{"compound": "Li2NiTiO4", "space_group": "P2/m, #10", "method": "r2SCAN+U", "me* [m₀]": 1.90}
{"compound": "LaBiO3", "space_group": "P21/c", "method": "r2SCAN", "me* [m₀]": 0.69}
{"compound": "CrOSe", "space_group": "C2/m, #12", "method": "r2SCAN", "me* [m₀]": 1.60}
{"compound": "KTaCl6 (potassium hexachlorotantalate(V))", "space_group": "C2/c, #15", "method": "r2SCAN+rVV10", "me* [m₀]": 2.60}